First-principles data

| crystal | case | method | remark | result |
|---|---|---|---|---|
| the gas-phase reaction MoCl5 + cyclo[OSiH2OSiH2] → Mo(OSiH2OSiH2Cl)Cl4 | second reactant: a molecular model of a siloxane ring of two Si; surface modeled: silica | transition-state theory with Eckart tunneling on PW6B95-D3(BJ)//ωB97X-D3(BJ) | not checked against measurements; overstated, as the saddle lies below the reactants | log10 of the rate constant in cm³ molecule⁻¹ s⁻¹ (100 °C, high-pressure limit) -9.9; log10 of the rate constant in cm³ molecule⁻¹ s⁻¹ (200 °C, high-pressure limit) -10.8; log10 of the rate constant in cm³ molecule⁻¹ s⁻¹ (300 °C, high-pressure limit) -11.5; log10 of the rate constant in cm³ molecule⁻¹ s⁻¹ (400 °C, high-pressure limit) -11.9 |
| amorphous InGaZnO4 of low density (5.53 g/cm³) | O atom (neighbours Zn at 1.88 Å (which has 2 O), Zn at 1.89 Å (4 O), In at 2.14 Å (5 O); 3.3 Å from the defect) at an O vacancy (charge 0; the missing O was bonded to 2 In, 1 Ga and 1 Zn; nearest metals Zn at 1.5 Å, Ga at 1.6 Å, In at 2.3 Å, In at 2.6 Å and Zn at 3.8 Å), 1 eV broadening, energy scale calibrated to ZnO's measured peak | r²SCAN with half a core hole | such values missed their lab check; a learned potential made the glass | onset of the O K-edge absorption (where the cross-section reaches 0.25 Mb) 531.29 eV; centroid of the O K-edge absorption (over 528 to 548 eV) 538.78 eV; peak energy of the O K-edge absorption (1st of 2 peaks) 533.1 eV; peak energy of the O K-edge absorption (2nd of 2 peaks) 544.2 eV |